First-principles data

According to DD-RSH-CAM, the point defect Co$_{\mathrm{Al}}$ in zincblende aluminum phosphide (remark: this charge state isn't settled) has a nearest-neighbour Co–P distance, charge state +1 of 2.40 Å, a Co dopant offset from the lattice site at q = +1 of 0.01 Å, a nearest-neighbour Co–P distance, charge state 0 of 2.39 Å, a Co dopant offset from the lattice site at q = 0 of 0.01 Å, a nearest-neighbour Co–P distance, charge state -1 of 2.40 Å and a Co dopant offset from the lattice site at q = -1 of 0.00 Å.